Computed values

pristine GaN (10-10) facet, surface Ga atom (bonded to 3 N, and to Cl of the adsorbate; 0.1 Å above the adsorbate-free surface's top heavy atom) beside reacted Cl2 (split into Cl (on N) and Cl (on Ga)), adsorption density 1.01 nm⁻² | r2SCAN+rVV10 (remark: other products may be lower) | length of the shortest gallium–nitrogen bond 1.94 angstrom | distance from Ga to its farthest bonded N neighbor 2.00 angstrom | r(Ga_surf–Cl_ads) 2.15 angstrom